[HSE06 hybrid DFT] iron phosphorus trisulfide (C2/m, no. 12): calculated band gap = 2.66 eV
[r2SCAN meta-GGA] Sc3MoAl8 (R3m): electrons per atom (filled shells, Sc 3d) = 1.9, band centre from the Fermi level (filled shells, Sc 3d) = -1.70 eV, electrons per atom (filled shells, Mo 4d) = 5.5, band centre from the Fermi level (filled shells, Mo 4d) = -1.78 eV, electrons per atom (filled shells, Al 3p) = 2.3, band centre from the Fermi level (filled shells, Al 3p) = -3.86 eV
[r²SCAN+U] perovskite CrInO3: hole mass (along c) = 2.7 m_e, hole mass (along a) = 3.4 m_e, hole mass (along b) = 5.2 m_e
[HSE06 hybrid DFT] CaMo2O4 (Cm): calculated least direct gap = 2.53 eV
[r²SCAN+rVV10] C8H8BrNO2 (P21/c): mean Bader basin volume (C) = 9.1 Å³, mean Bader basin volume (H) = 6.2 Å³, mean Bader basin volume (O) = 15.9 Å³, mean Bader basin volume (N) = 16.1 Å³, mean Bader basin volume (Br) = 32.6 Å³
[r2SCAN meta-GGA] Mg2O6PSc (C2/c, no. 15): distance to the next valence band = 0.03 eV
[r²SCAN shifted to the HSE06 gap] low-temperature argyrodite ILi6PS5: onset of direct absorption at 1 per μm = 4.23 eV, calculated onset above band gap = 0.82 eV, onset of direct absorption at 10 per μm = 4.84 eV, direct absorption at 589 nm = 0.00 per μm, efficiency of an ideal solar cell 0.5 μm thick by direct absorption = 0.2 %
[r²SCAN+rVV10] CH6MnN10 (P21/c): field gradient Vzz (Mn) = -0.64 ×10²¹ V/m², field gradient's asymmetry (Mn) = 0.62, quadrupole coupling size (Mn) = 5.08 MHz, highest NQR line (Mn) = 1.43 MHz, field gradient Vzz (C) = 4.24 ×10²¹ V/m², field gradient's asymmetry (C) = 0.02